Calculated properties

crystal, symmetry, system, functional, remark, result
Ru(EtCp)2 adsorbed on bare Ti(0001), -, "coverage 0.84 per nm², reacted: split into RuC14H16 (on Ti) and 2 × H (on Ti), 1 Ru-C and 2 C-H bonds opened", r²SCAN+rVV10, this method missed its lab check; the slab's magnetism is unchecked; the slab's magnetism is probably much exaggerated; other products may be lower, reactive adsorption energy relative to the gas-phase molecule (negative = exothermic) -6.14 eV
amorphous gallium-zinc oxide (1:1 Ga:Zn), -, "O atom (bonded to 2 Ga and 1 Zn; 2.62 Å from the defect) at an O vacancy holding one H (charge -1; as H on metal; the missing O was bonded to 2 Ga and 2 Zn; nearest metals Zn at 1.9 Å, Ga at 2.1 Å, Ga at 2.1 Å, Zn at 2.2 Å and Zn at 3.2 Å)", HSE06 on r²SCAN geometries, "such values missed their lab check; a learned potential made the glass; metals trap two of the electrons, and in HSE06 such forms are almost never as stable as charge +1", C_Q(¹⁷O) 6.09 MHz
AlPt, P2_13, "freestanding [111]-oriented nanowire, 1.09 nm in diameter,, wire stoichiometry Al27Pt27, 54 atoms in the 1D unit cell", PBEsol on rescaled r²SCAN geometries, not checked against measurements; partly reconstructed from the ideal cut, energy ΔE above the bulk crystalline phase (T = 0 K) 0.725 eV per atom; (E − E_bulk)/A at 0 K (A the nominal surface area) 2.18 J/m^2
gaseous tetraethyltin (SnEt4), -, "Sn atom (bonded to 4 C), isolated gas-phase molecule", RPBE ΔSCF on r²SCAN+rVV10 geometries, -, core-level Sn 3d5/2 binding-energy shift (relative to Sn bonded to 4 C in gaseous SnMe4) -0.46 eV
"hydroxylated α-Al2O3(0001), with 15.3 bridging OH per nm²", -, "C atom (in C6H18N3Zr; bonded to 3 H and N; one of 6 alike) of the adsorbed product of the step O-H* + Zr(NMe2)4 → O-Zr(NMe2)3* + HNMe2, coverage 0.73 per nm²", r²SCAN on r²SCAN+rVV10 geometries, the product may have lower forms, "ground-state QTAIM charge of C 0.37 e; final-state partial charge on C from Bader analysis, including the charge of the core hole -0.76 e; Bader electrons gained by the adsorbate upon core-hole creation (overestimates the charge transfer) 0.14; peak-to-peak variation of the initial-state carbon 1s shift among like atoms 0.35 eV"
gas-phase dissociative electron attachment e⁻ + WO(OMe) → W(OMe)⁻ + O, -, -, PBE0-D3(BJ)//ωB97X-D3(BJ), not checked against measurements, thermochemical threshold at 0 K 6.93 eV
HfO2, Pca2_1, "Si on the Hf site (Si_Hf), charge +1, spin 1/2, about C1 symmetry, nucleus: Si with 6 O at 1.78 to 1.87 Å, part of the defect, 1.78 Å from the atom with the most spin", HSE06, the electron may be partly the host's own, site spin magnetisation (Voronoi-cell integration) -0.013 electrons; s-projected spin magnetization within the atom's PAW sphere -0.004 electrons; PAW-sphere p spin population of the atom -0.008 electrons; integrated d spin density inside the atomic PAW sphere -0.003 electrons
monoclinic ZrO2(-111) ALD starting surface with 4.5 bridging hydroxyls (OH) per nm², -, "reaction O-H* + O-Hf(NEtMe)3* → (O)2Hf(NEtMe)2* + HNEtMe (later ligand exchange; following O-H* + Hf(NEtMe)4 → O-Hf(NEtMe)3* + HNEtMe; the grafted Hf is bonded to two O of the surface), A = 1.33 nm² per surface cell", HSE06-D3(BJ)//r²SCAN+rVV10, r2SCAN+rVV10 missed its lab check on barriers; other bonds change too, overall energy barrier including desorption (largest rise from any state to a later one) 1.49 eV